Calculated properties

HfSe₆SnTa in Cm | rVV10 | volume per atom 26 Å3/atom
Zr2IBr5 in Amm2, neutral I-on-Br antisite (site 2 of 3), 32-atom cell, from the pure elements | r²SCAN+D3(BJ) | E_form 0.6 eV